Calculated properties

With HSE06, we obtain for CdGaCl4 (P-1, No. 2) a calculated layer band gap of 3.91 eV.

With HSE06, we obtain for PbSe6Br2 (C2/m) a calculated layer band gap of 2.10 eV.

With HSE06, we obtain for Cu2SnCl6 (R-3, No. 148) a calculated layer band gap of 2.21 eV.

With HSE06, we obtain for NaAuBr4 (P21/c) a calculated layer band gap of 2.39 eV.

With HSE06, we obtain for NaAg2RuBr8 (P2/m) a calculated layer band gap of 0.35 eV.

Calculations on CmHCl2 (R3m, No. 160) with HSE06 yield a calculated layer band gap of 5.23 eV.

With r2SCAN+rVV10, we obtain for Ca3GeI8 (R-3m, No. 166) a calculated layer band gap of 3.27 eV, a calculated layer least direct gap of 3.44 eV and a calculated layer band gap with spin-orbit coupling of 3.17 eV.

With HSE06, we obtain for BiAuCl4 (C2/c, No. 15) a calculated layer band gap of 3.90 eV.

With HSE06, we obtain for SrPuO2(TeO3)2 (C2/m, No. 12) a calculated layer band gap of 3.28 eV.

With r2SCAN+rVV10, we obtain for NiFeTe (P-3m1, No. 164) a calculated layer band gap of 0.00 eV.

Calculations on C12H10O12Pb3 (C2/c, No. 15) with HSE06 yield a calculated layer band gap of 5.33 eV.

With HSE06, we obtain for lithium chlorosulfonate (C2/m, No. 12) a calculated layer band gap of 7.06 eV.

Calculations on Pd(AsF6)2 (P-1, No. 2) with HSE06 yield a calculated layer band gap of 4.29 eV.

With HSE06, we obtain for TiSn2Se6 (C2/m, No. 12) a calculated layer band gap of 0.69 eV.

Calculations on La2C (R-3m, No. 166) with r2SCAN+rVV10 yield a calculated layer band gap of 0.00 eV.

Calculations on Cu2(OH)3Cl (P21/m) with HSE06 yield a calculated layer band gap of 3.41 eV.

Calculations on MnTi3S8 (R-3m, No. 166) with HSE06 yield a calculated layer band gap of 0.56 eV.

Calculations on PbHfI6 (C2/m, No. 12) with HSE06 yield a calculated layer band gap of 2.90 eV.

With r2SCAN+rVV10, we obtain for CoIrTe4 (P2/m, No. 10) a calculated layer band gap of 0.00 eV.

With HSE06, we obtain for LaHP2O7·3H2O (Aea2, No. 41) a calculated layer band gap of 6.93 eV.

With r2SCAN+rVV10, we obtain for C8H5CuN2O2 (P21/c, No. 14) a calculated layer band gap of 0.92 eV.

With HSE06, we obtain for MnFeTe2 (P-4m2, No. 115) a calculated layer band gap of 1.73 eV.

Calculations on tin monoselenide (Cmcm, No. 63) with HSE06 yield a calculated layer band gap of 1.43 eV.

With r2SCAN+U+rVV10, we obtain for Mn2TiO6 (C2/m, No. 12) a calculated layer band gap of 2.73 eV and a calculated layer least direct gap of 2.78 eV.

With HSE06, we obtain for Bi2GeSe4 (R-3m, No. 166) a calculated layer band gap of 1.27 eV.

With HSE06, we obtain for TlPaI6 (C2/m) a calculated layer band gap of 2.53 eV.

With HSE06, we obtain for bismuth iodide (P-31m, No. 162) a calculated layer band gap of 3.27 eV.

With HSE06, we obtain for MnH10C8O12 (P-1, No. 2) a calculated layer band gap of 4.08 eV.

Calculations on Sc2OCl3 (C2/m) with HSE06 yield a calculated layer band gap of 1.66 eV.

With HSE06, we obtain for V2Mo2O11 (R-3m, No. 166) a calculated layer band gap of 1.88 eV.

With HSE06, we obtain for C12H8N4O14Pr2 (C2/c) (remark: 4f levels left out) a calculated layer band gap of 4.59 eV.

Calculations on AgNbS3 (P-1, No. 2) with HSE06 yield a calculated layer band gap of 0.64 eV.